Within revPBE, orthorhombic Al₃PAs₂ (Imm2, orthorhombic) (at the lattice parameters of Ga₃PAs₂) (remark: doubtful) is found to have a mean electron effective mass of 0.32 m_e.